Computed values

Compound	Space group	Case	Functional	Result
Na₂Cs₂TeS	#99	antimony atom occupying a sulfur lattice site, 1 in 4	PBE+D3	total magnetic moment per cell 1 μB; largest single-site spin moment (m_max) 0.661 μB
AuLaO₂(112̄0) surface	#166	3.9 Å film	GGA-PBE	EA 2.02 eV
ordered Na₂S₀.₅Se₀.₅	#123	-	GGA-PBEsol	V/N 24.3 Å³/atom
Ni₂CoSi₆(101̄0) surface	#164	13.0 Å film	GGA-PBEsol	mean nearest-neighbor separation 2.280 Å; separation of the film's two opposite outermost atomic planes 11.93 Å; shortest interatomic distance 2.218 Å